TiNi₅Ga₂ [#139] by r2SCAN → electrons per atom (filled shells, Ga 4p) 2.5, band centre from the Fermi level (filled shells, Ga 4p) -4.87 eV
CsUPuO₆ [#74] by r2SCAN+U → electrons per atom (filled shells, Cs 5p) 5.9, band centre from the valence band top (filled shells, Cs 5p) -7.22 eV, electrons per atom (filled shells, U 6d) 1.7, band centre from the valence band top (filled shells, U 6d) -3.57 eV, electrons per atom (filled shells, U 5f) 2.4, band centre from the valence band top (filled shells, U 5f) -2.28 eV
Na₄Ac₃SbS₈ [#166] by r2SCAN+rVV10 → electrons per atom (filled shells, S 3p) 4.8, band centre from the valence band top (filled shells, S 3p) -1.71 eV
LaCuZn₄ [#187] by r2SCAN → electrons per atom (filled shells, Zn 3d) 10, band centre from the Fermi level (filled shells, Zn 3d) -7.47 eV
calcium metavanadate (CaV₂O₆) [#12] by r2SCAN → electrons per atom (filled shells, V 3d) 2.9, band centre from the valence band top (filled shells, V 3d) -3.16 eV, electrons per atom (filled shells, O 2p) 4.8, band centre from the valence band top (filled shells, O 2p) -2.11 eV
Mn5Ga3 [Cmmm] by r2SCAN → electrons per atom (filled shells, Mn 3d) 5.7, band centre from the Fermi level (filled shells, Mn 3d) -2.63 eV, electrons per atom (filled shells, Ga 4s) 1.2, band centre from the Fermi level (filled shells, Ga 4s) -7.06 eV, electrons per atom (filled shells, Ga 4p) 2.7, band centre from the Fermi level (filled shells, Ga 4p) -3.54 eV
C9H22ClNO6 [P-1] by r2SCAN+rVV10 → electrons per atom (filled shells, N 2p) 3.4, band centre from the valence band top (filled shells, N 2p) -6.60 eV, electrons per atom (filled shells, Cl 3p) 5.6, band centre from the valence band top (filled shells, Cl 3p) -0.78 eV
Y₈InSn₅ [#82] by r2SCAN → electrons per atom (filled shells, Sn 5s) 1.4, band centre from the Fermi level (filled shells, Sn 5s) -7.10 eV, electrons per atom (filled shells, Sn 5p) 3.2, band centre from the Fermi level (filled shells, Sn 5p) -1.69 eV
Ba₄GeSb [#15] by r2SCAN → electrons per atom (filled shells, Sb 5s) 1.8, band centre from the Fermi level (filled shells, Sb 5s) -8.99 eV, electrons per atom (filled shells, Sb 5p) 4.9, band centre from the Fermi level (filled shells, Sb 5p) -2.25 eV
WNi₂Rh [#62] by r2SCAN → electrons per atom (filled shells, W 5d) 4.9, band centre from the Fermi level (filled shells, W 5d) -3.53 eV, electrons per atom (filled shells, Ni 3d) 8.8, band centre from the Fermi level (filled shells, Ni 3d) -2.26 eV, electrons per atom (filled shells, Rh 4d) 8.3, band centre from the Fermi level (filled shells, Rh 4d) -3.48 eV
C₁₄H₁₄ClNO₅ [#4] by r2SCAN+rVV10 → electrons per atom (filled shells, C 2p) 2.7, band centre from the valence band top (filled shells, C 2p) -5.22 eV, electrons per atom (filled shells, H 1s) 0.7, band centre from the valence band top (filled shells, H 1s) -5.53 eV, electrons per atom (filled shells, O 2p) 4.4, band centre from the valence band top (filled shells, O 2p) -4.43 eV
Ca₂Au₄In₃ [#64] by r2SCAN → electrons per atom (filled shells, Au 5d) 9.7, band centre from the Fermi level (filled shells, Au 5d) -4.88 eV, electrons per atom (filled shells, In 5s) 1.4, band centre from the Fermi level (filled shells, In 5s) -5.85 eV, electrons per atom (filled shells, In 5p) 2.6, band centre from the Fermi level (filled shells, In 5p) -3.21 eV
La₄NiIn [#15] by r2SCAN → electrons per atom (filled shells, In 5s) 1.2, band centre from the Fermi level (filled shells, In 5s) -5.35 eV, electrons per atom (filled shells, In 5p) 2.1, band centre from the Fermi level (filled shells, In 5p) -1.25 eV
VIr₃Ga₂ [#123] by r2SCAN → electrons per atom (filled shells, Ga 4p) 2.2, band centre from the Fermi level (filled shells, Ga 4p) -5.30 eV
HfAu₄Ga [#65] by r2SCAN → electrons per atom (filled shells, Hf 5d) 3.1, band centre from the Fermi level (filled shells, Hf 5d) -3.61 eV, electrons per atom (filled shells, Au 5d) 9.6, band centre from the Fermi level (filled shells, Au 5d) -5.43 eV, electrons per atom (filled shells, Ga 4s) 1.4, band centre from the Fermi level (filled shells, Ga 4s) -7.11 eV
Sr₂Pt₃AgSb₄ [#115] by r2SCAN → electrons per atom (filled shells, Sb 5p) 3.7, band centre from the Fermi level (filled shells, Sb 5p) -3.58 eV
SrBi₂Cu₂O₄Se₂ [#139] by r2SCAN+rVV10 → electrons per atom (filled shells, O 2p) 5.0, band centre from the Fermi level (filled shells, O 2p) -1.98 eV, electrons per atom (filled shells, Se 4p) 4.7, band centre from the Fermi level (filled shells, Se 4p) -3.05 eV
MnCu6Al [P-6m2] by r2SCAN → electrons per atom (filled shells, Mn 3d) 5.6, band centre from the Fermi level (filled shells, Mn 3d) -3.46 eV, electrons per atom (filled shells, Cu 3d) 9.8, band centre from the Fermi level (filled shells, Cu 3d) -3.43 eV, electrons per atom (filled shells, Al 3p) 2.9, band centre from the Fermi level (filled shells, Al 3p) -4.04 eV
W₂Mn₃Si [#166] by r2SCAN → electrons per atom (filled shells, W 5d) 5.0, band centre from the Fermi level (filled shells, W 5d) -2.75 eV, electrons per atom (filled shells, Mn 3d) 5.9, band centre from the Fermi level (filled shells, Mn 3d) -2.25 eV, electrons per atom (filled shells, Si 3p) 3.0, band centre from the Fermi level (filled shells, Si 3p) -4.64 eV
La₂FePt₃As₄ [#115] by r2SCAN → electrons per atom (filled shells, Pt 5d) 8.8, band centre from the Fermi level (filled shells, Pt 5d) -4.10 eV, electrons per atom (filled shells, As 4s) 1.6, band centre from the Fermi level (filled shells, As 4s) -11.89 eV, electrons per atom (filled shells, As 4p) 3.6, band centre from the Fermi level (filled shells, As 4p) -4.46 eV
Mg30CdZnO32 [P4/mmm] by r2SCAN → electrons per atom (filled shells, Cd 4d) 9.9, band centre from the valence band top (filled shells, Cd 4d) -6.44 eV, electrons per atom (filled shells, Zn 3d) 9.9, band centre from the valence band top (filled shells, Zn 3d) -4.33 eV, electrons per atom (filled shells, O 2p) 5.5, band centre from the valence band top (filled shells, O 2p) -2.19 eV
Ta13W3 [Amm2] by r2SCAN → electrons per atom (filled shells, Ta 5d) 4.0, band centre from the Fermi level (filled shells, Ta 5d) -1.82 eV, electrons per atom (filled shells, W 5d) 5.0, band centre from the Fermi level (filled shells, W 5d) -2.08 eV
BaNd₂Sc₂O₇ [#136] by r2SCAN → electrons per atom (filled shells, Ba 5p) 5.9, band centre from the valence band top (filled shells, Ba 5p) -10.64 eV, electrons per atom (filled shells, Nd 5d) 1.2, band centre from the valence band top (filled shells, Nd 5d) -2.03 eV, electrons per atom (filled shells, Sc 3d) 1.2, band centre from the valence band top (filled shells, Sc 3d) -2.14 eV
CsRb₂KBr₄ [#10] by r2SCAN+rVV10 → electrons per atom (filled shells, Br 4p) 5.8, band centre from the valence band top (filled shells, Br 4p) -0.41 eV